Calculated properties

At the r2SCAN level, SrYbF5 (space group C2/c) shows a ΔE_hull of 0.0 meV atom⁻¹, an E_coh of 5.37 eV/atom, a ρ of 6.35 g cm⁻³ and an E_form (SOC) of -4.216 eV/atom.

At the r2SCAN level, MnZrScSi₂ (space group C2/m) shows an E_form of -0.79 eV/atom.

At the r2SCAN level, PtRuY₂C (space group P4/mmm) shows a hyperbolic window width of 0.00 eV and an average interband ε₂ between 800 and 2500 nm of 28.

At the r2SCAN+rVV10 level, Rb₂GeBr₄ (space group I4/mmm) shows a V/N of 35.7 Å3/atom.

At the r2SCAN level, GaNiLa₂ (space group P2₁/m) shows a density of states at the Fermi level of 0.85 per eV per atom.

At the r2SCAN+U+rVV10 level, Fe₂LiBr₆ (space group C2/c) shows a mean Li Bader volume of 3.9 Å³, a mean Fe Bader volume of 13.1 Å³ and a mean Br Bader volume of 40.1 Å³.

At the HSE06 level, Nb₇Li₃O₁₉ (space group P6₃/m) shows a theoretical bandgap energy of 3.59 eV.

At the HSE06 level, Mg₂Cs₃Cl₇ (space group I4/mmm) shows a theoretical Eg^dir of 6.24 eV and a theoretical Eg (with SOC) of 6.04 eV.